According to DFT-PBEsol, TmZnSn (space group P63/mmc) (on the lattice of TmZnAl) has an electronic DOS in a window of about ±0.2 eV centered on the Fermi energy of 2.825 states/eV per atom, a spin polarization ratio near the Fermi energy of -89.42 % and a largest atomic spin magnetic moment of 1.300 μB.
According to DFT-PBEsol, Ta2SiGe3 (space group C2) has an electronic DOS in a window of about ±0.2 eV centered on the Fermi energy of 0.378 states/eV per atom.
At the mBEEF level, Rh3Co4Ni intermetallic (space group Pmm2) shows an electronic DOS in a window of about ±0.2 eV centered on the Fermi energy of 0.861 states/eV per atom, a spin polarization ratio near the Fermi energy of -28.13 % and a largest atomic spin magnetic moment of 2.045 μB.
According to DFT (r2SCAN), CoPtAl6 (space group R3m) has an electronic DOS in a window of about ±0.2 eV centered on the Fermi energy of 0.471 states/eV per atom, a spin polarization ratio near the Fermi energy of -23.24 % and a largest atomic spin magnetic moment of 1.529 μB.
According to DFT (LDA), the manganese iron arsenide Mn2FeAs (space group F-43m) has an electronic DOS in a window of about ±0.2 eV centered on the Fermi energy of 0.814 states/eV per atom, an average band velocity magnitude at EF of 1.723 10⁵ m/s, a spin polarization ratio near the Fermi energy of 90.57 %, a largest atomic spin magnetic moment of 2.416 μB, a magnetocrystalline anisotropy per atom (positive favours an easy axis over an easy plane) of 0.000 meV atom⁻¹ and a uniaxial magnetocrystalline anisotropy constant Ku (positive for easy axis) of 0.000 MJ/m³.
At the MS-B86bl level, IrPt intermetallic (space group R-3m) shows an electronic DOS in a window of about ±0.2 eV centered on the Fermi energy of 1.250 states/eV per atom, an average band velocity magnitude at EF of 5.078 10⁵ m/s and an energy difference ΔE with respect to the I41/amd phase of 16.98 meV atom⁻¹.
At the hybrid DFT (HSE06) level, LaPd3Ni2 intermetallic (space group P6/mmm) shows an electronic DOS in a window of about ±0.2 eV centered on the Fermi energy of 0.399 states/eV per atom.
At the DFT (LDA) level, MgAu2CoC (space group P4/mmm) (on the lattice of MgRh2CoC) shows an electronic DOS in a window of about ±0.2 eV centered on the Fermi energy of 0.616 states/eV per atom and a largest atomic spin magnetic moment of 0.000 μB.